Calculated properties

Cd$_{12}$S$_{10}$TeSe [#1] by MS2 (remark: doubtful: it includes the strain energy of another functional's geometry) => energy of mixing from Cd6S5Se and Cd6S5Te in the Cm structure 0.016 meV/atom